Simulation summary

## ordered Mn<sub>8</sub>Si<sub>0.5</sub>Ge<sub>0.5</sub> (C2/m, no. 12)
r2SCAN results
lattice constant a: 8.203 Å
lattice constant b: 7.422 Å
lattice constant c: 6.992 Å
density: 8.448 g/cm³
mean distance to the nearest neighbour: 2.366 Å
β of the conventional cell: 115.2 °

## GdSn<sub>3</sub> (P4/mmm, no. 123), uniaxial strain ε = -0.5% along [110]
PBEsol results
lattice constant a: 4.636 Å
lattice constant c: 4.660 Å
density: 8.511 g/cm³
mean distance to the nearest neighbour: 3.271 Å
shortest distance from Gd to its first shell of neighbours: 3.271 Å
longest distance from Gd to its first shell of neighbours: 3.287 Å

## La3SnN2 (I4/mmm)
r2SCAN results
lattice constant a: 4.891 Å
lattice constant c: 12.35 Å
density: 6.333 g/cm³
mean distance to the nearest neighbour: 2.628 Å
shortest distance from Sn to its first shell of neighbours: 3.458 Å
longest distance from Sn to its first shell of neighbours: 4.216 Å

## Nb3Mn5Co3Zn (P3m1), +1.5% uniaxial strain along [0001]
PBEsol results
lattice constant a: 4.678 Å
lattice constant c: 7.792 Å
density: 8.947 g/cm³
mean distance to the nearest neighbour: 2.442 Å
shortest distance from Zn to its first shell of neighbours: 2.737 Å
longest distance from Zn to its first shell of neighbours: 2.857 Å